DFT results

formula; symmetry; case; method; ΔEf [eV]
rhombohedral Fe₁₇N₃Y₂; R3̄m, no. 166; neutral Fe vacancy defect (site 3 of 4), relative to the pure elements, supercell of 44 atoms; r2SCAN; 2.57